Calculated properties

Calculations on ordered CaGa₀.₅Al₀.₅ (space group No. 160) with rVV10+SOC yield a density of states within about 0.2 eV of the Fermi energy of 0.635 states/eV per atom.
Calculations on AuLi₄ (space group No. 139) (with the lattice vectors of AuMg₄) with DFT (LDA) yield a density of states within about 0.2 eV of the Fermi energy of 0.398 states/eV per atom.